First-principles data

| Crystal | Symmetry | Functional | Remark | Result |
|---|---|---|---|---|
| AgCuZnGeTe$_{4}$ | I$\bar{4}$ | SevenNet-0 (machine-learned potential) | - | lowest zone-center optical phonon frequency (negative if imaginary) 38.42 cm^-1 |
| Rh$_{3}$Ni$_{4}$ | C2/m | mBEEF | doubtful: it includes the strain energy of another functional's geometry | formation enthalpy 0.07 eV/atom |